Formula, Symmetry, Case, Functional, Remark, Static relative permittivity, experimental value
cinnabar-type HgO, -, -, DFT-r2SCAN, -, 9.7, "HgO (Pnma): static permittivity = 12.6 (298 K, red form, at 100 kHz)"
MgZn4S4Se, No. 160, ε_biax = +2% in the (0001) plane, DFT-PBEsol, -, 9.2, -
K2Rb2SeTe, No. 160, -, r2SCAN+D3(BJ), -, 5.6, -
BiTeF, P63mc, +2% biaxial strain in the (0001) plane, DFT-r2SCAN, -, 63.6, -
double perovskite Ba2ScNbO6, -, -, DFT-r2SCAN, -, 47.2, "Ba2ScNbO6 (phase not stated): static permittivity = 35.7 (ceramic, microwave)"
chalcopyrite AgAlS2, -, at p = 1.5 GPa, DFT-PBEsol, -, 8.2, -
Mg2CdO3, No. 164, -, DFT-r2SCAN, -, 13.0, -
RbTaF6, No. 225, +1% uniaxial strain parallel to [001], r2SCAN+D3(BJ)-ATM, -, 3.4, -
Cu2ZnBr4, No. 121, -, DFT-PBEsol, doubtful, 6.8, -
ZnO, P63mc, -, DFT-r2SCAN, doubtful, 9.2, "ZnO (hexagonal, P63mc): static permittivity = 8.2"
LiBaOH, No. 129, -, r2SCAN+D4, -, 19.6, -
Mg5CdZn2O8, No. 123, -, DFT-PBEsol, -, 18.7, -